{"formula": "3C-carborundum", "case": "Br-on-C substitution (Br_C)", "xc": "DFT-HSE06", "distance from the Br atom to its nearest neighbour, Si (charge +3) [Å]": 2.32, "displacement of the Br atom from the lattice site (charge +3) [Å]": 0.00, "distance from the Br atom to its nearest neighbour, Si (charge +2) [Å]": 2.34, "displacement of the Br atom from the lattice site (charge +2) [Å]": 0.01, "distance from the Br atom to its nearest neighbour, Si (charge +1) [Å]": 2.36, "displacement of the Br atom from the lattice site (charge +1) [Å]": 0.02}
{"formula": "molecule of N₂ occupying an interstice in an amorphous oxide of In and Zn in the atomic ratio 2:1", "case": "at a site beside a void where it rests at charge 0 as an N2 molecule, with N bonded to Zn at 2.14 Å, and N bonded to Zn at 2.24 Å, Fermi level at the conduction band minimum, against N2 gas", "xc": "DFT-r2SCAN", "remark": "a learned potential made the glass; not checked against measurements; without dispersion; one site in one model", "formation energy (charge 0) [eV]": 1.31}
{"formula": "wurtzite polymorph of GaN", "case": "(0001) thin film under +2% epitaxial strain, equal biaxial, single domain", "xc": "r²SCAN+rVV10", "clamped-ion piezoelectric constant e33 [C/m²]": -0.80, "internal-strain part of the piezoelectric constant e33 [C/m²]": 1.81, "clamped-ion elastic constant C33 [GPa]": 434}
{"formula": "amorphous In-Ga mixed oxide with a molar In-to-Ga ratio of 1:5", "case": "O atom (bonded to 3 Ga; 3.17 Å from the defect) at an O vacancy holding one H (charge -1; as H on metal; the missing O was bonded to 3 Ga; nearest metals Ga at 1.6 Å, In at 1.8 Å, Ga at 2.1 Å, Ga at 3.1 Å and Ga at 3.4 Å)", "xc": "HSE06 on r²SCAN geometries", "remark": "such values missed their lab check; a learned potential made the glass; metals trap two of the electrons, and in HSE06 such forms are almost never as stable as charge +1", "quadrupole coupling C_Q of ¹⁷O [MHz]": 6.34}